We ran r2SCAN on Cs2RbCdF5 (space group Immm) and found that its E(VB) − E(VB−1) is 0.08 eV.